With r2SCAN+rVV10, we obtain for rhombohedral CuMn3Y2 [R-3m] a formation energy of -0.1 eV/atom. Calculations on Rb2CuFe(CN)6 [I4/mmm] with r2SCAN meta-GGA yield a theoretical band gap of 1.4 eV. With r2SCAN meta-GGA, we obtain for orthorhombic Al2NiTb [Cmcm] a volume of 18 Å³/atom. Calculations on monoclinic PdTl2I5Cl [Pc] with HSE06 hybrid DFT yield a theoretical band gap of 0.8 eV. Calculations on orthorhombic IrRhY [Imma] with r2SCAN meta-GGA yield a shear modulus of 80 GPa and a Young's modulus of 210 GPa. Calculations on monoclinic MgSr2P2 [P2_1/c] with HSE06 hybrid DFT yield a theoretical band gap of 2.4 eV. With HSE06 hybrid DFT, we obtain for RaSr2Bi2 [C2/c] a theoretical least direct gap of 0.92 eV. Calculations on tetragonal In3KS4 [I422] with r2SCAN+rVV10 yield a volume of 25 Å³/atom. With r2SCAN meta-GGA, we obtain for tetragonal MoGeSi [P4/mmm] (no spin) a volume of 14 Å³/atom. Calculations on tetragonal MnLiCsSe2 [I-4m2] with r2SCAN+rVV10 yield a formation energy of -1.3 eV/atom. With HSE06 hybrid DFT, we obtain for cubic Nb3Bi2Te5 [I-43m] a theoretical band gap of 0.9 eV. Calculations on orthorhombic Ti2ScLiO6 [Pmc2_1] with HSE06 hybrid DFT yield a bulk modulus in HSE06 of 180 GPa, a shear modulus in HSE06 of 94 GPa and a Young's modulus in HSE06 of 240 GPa. Calculations on monoclinic thorium selenite (Th(SeO3)2) [C2/c] with DD-r2SCANH with spin-orbit coupling yield an excess of the least direct gap over the band gap by DD-r2SCANH of 0.02 eV. Calculations on tetragonal Ta2TlO4F3 [I4/mcm] with HSE06 hybrid DFT yield a theoretical least direct gap of 4.11 eV. With derived from G0W0@HSE06, we obtain for cubic rubidium telluride (start: HSE06) a widening of HSE06's gap by G0W0 of 1.21 eV. With r2SCAN meta-GGA, we obtain for hexagonal PdCo4Sc [P-6m2] a volume of 14 Å³/atom. With r2SCAN meta-GGA, we obtain for tetragonal V2OsO6 [P-42_1m] a largest atomic moment of 1.01 μB, a magnetisation of 0.26 T, a size of the spin polarisation at Fermi level of 79 % and a lead of parallel spins over the best other order of -75 meV per magnetic atom. With r2SCAN+U+rVV10, we obtain for triclinic Mn12NiCl21F5 [P1] a net magnetic moment of 1.5 μB/atom. With r2SCAN+rVV10, we obtain for hexagonal YKTe2 [P6_3/mmc] a formation energy of -1.7 eV/atom. Calculations on Na2RuTaO6 [P21/c] with r2SCAN meta-GGA yield a volume of 11 Å³/atom. With r2SCAN+rVV10, we obtain for tetragonal V2Na2P2O [I4/mmm] a density of 3.34 g/cm³, an energy above competing phases of 76 meV/atom, a cohesive energy of 4.32 eV/atom and a states at Fermi level of 0.33 per eV per atom. With r2SCAN meta-GGA, we obtain for orthorhombic Al3Ga3ZnTi3 [Amm2] a density of 5.44 g/cm³, an energy above competing phases of 7 meV/atom, a cohesive energy of 3.93 eV/atom and a states at Fermi level of 0.39 per eV per atom. Calculations on tetragonal CuKS [P4/nmm] with r2SCAN meta-GGA yield a density of 3.67 g/cm³, an energy above competing phases of 122 meV/atom and a cohesive energy of 3.31 eV/atom. With r2SCAN+U, we obtain for triclinic Fe2MnLiO4 [P1] a largest atomic moment of 4.16 μB, a magnetisation of 0.59 T and a lead of parallel spins over the best other order of -76 meV per magnetic atom.